compound; symmetry; system; functional; result
monoclinic Mg2Si2AsP3; C2, No. 5; -; the study of doping limits (r2SCAN, against HSE06's band edges); "upper limit of the Fermi level under n-type doping, measured down from the CBM -0.28 eV; VBM-referenced Fermi energy at the hole-doping limit 0.31 eV; max(n-type doping limit below CBM, p-type doping limit above VBM) 0.31 eV"
orthorhombic Ca2CuSi3; Fmmm, No. 69; -; r2SCAN meta-GGA; bulk modulus K 73 GPa
cubic PdP4F12; I-43m, No. 217; -; G0W0 with spin-orbit coupling; theoretical VBM–CBM gap 7.66 eV
triclinic La3Cu28SiO48; P1, No. 1; -; r2SCAN+U; magnetic moment 0.01 Bohr magnetons per atom
cubic LaTh31; Pm-3m, No. 221; -; r2SCAN meta-GGA; magnetic moment 0.00 Bohr magnetons per atom
hafnium indium carbide MAX phase; -; -; r2SCAN+rVV10; formation energy per atom -0.84 eV per atom
hexagonal YPd3Ga2; P63/mmc, No. 194; -; r2SCAN meta-GGA; bulk modulus K 127 GPa
K4SrU3O12; Im-3m; Y on Sr's site; the study of a defect in HSE06 (with r2SCAN's lattice and size correction); "donor ionisation energy E_C − E_D calculated with HSE06 1.41 eV; deepest defect level from the nearest band edge (HSE06) 1.41 eV"